With DFT-r2SCAN, we obtain for MgCuZnCdSe4 [I-4] a lowest optical phonon at the zone centre (negative if imaginary) of 61.23 cm⁻¹.
With DFT-PBEsol, we obtain for Zn4SnSSe4 [No. 160] a lowest optical phonon at the zone centre (negative if imaginary) of 39.28 cm⁻¹.
Calculations on In2PdNi [No. 123] with DFT-HSE06 yield a lowest optical phonon at the zone centre (negative if imaginary) of 60.37 cm⁻¹.
Calculations on Ti2Mo2C3 [No. 12] (+0.75% biaxial strain in the (001) plane) with DFT-r2SCAN yield a lowest optical phonon at the zone centre (negative if imaginary) of 181.8 cm⁻¹.
Calculations on RbTaO3 [No. 221] (on the lattice of KTaO3) with DFT (LDA) (remark: doubtful) yield a lowest optical phonon at the zone centre (negative if imaginary) of 112.8 cm⁻¹.
With DFT-PBEsol, we obtain for Cu2ZnCl4 [No. 121] a lowest optical phonon at the zone centre (negative if imaginary) of 58.14 cm⁻¹, a mean electronic relative permittivity of 4.125 and a long-wavelength refractive index (mean over directions) of 2.031.
Calculations on V2S5 [No. 11] (-0.5% biaxial strain in the (001) plane) with r2SCAN+D3(BJ) yield a lowest optical phonon at the zone centre (negative if imaginary) of 76.97 cm⁻¹.
With MACE-MPA-0 (machine-learned potential), we obtain for Hf4InB2P [No. 187] a lowest optical phonon at the zone centre (negative if imaginary) of 56.48 cm⁻¹.
With HISS, we obtain for HfIn2Ga [No. 119] (on the lattice of HfIn2Al) a lowest optical phonon at the zone centre (negative if imaginary) of 60.76 cm⁻¹.
Calculations on F [No. 176] (at 2 GPa) with CHGNet 0.3.0+D3(BJ) (machine-learned potential) (remark: doubtful: it relaxed to a cell whose proportions differ from the given one's by over 8%) yield a lowest optical phonon at the zone centre (negative if imaginary) of 89.01 cm⁻¹.
With PET-OMat-S (machine-learned potential), we obtain for TiBiS2 [P-6m2] a lowest optical phonon at the zone centre (negative if imaginary) of 45.08 cm⁻¹.
With DFT-HSE06, we obtain for Nb5VMo2 [C2] a lowest optical phonon at the zone centre (negative if imaginary) of 148.4 cm⁻¹.